CaHfO3 in R3c, #161 by r²SCAN → formation enthalpy -3.64 eV per atom; vs observed: CaHfO3 (Pnma): formation enthalpy = -433 kcal/mol, or -3.755 eV/atom (298 K)
CaLuRh4 in F-43m, #216 by GGA-PBEsol → formation enthalpy -0.56 eV per atom
KAgI2 in Cmc21, #36 by r²SCAN+rVV10 → formation enthalpy -0.97 eV per atom
TlCuThSe3 in Cmcm by r²SCAN+rVV10 → formation enthalpy -1.22 eV per atom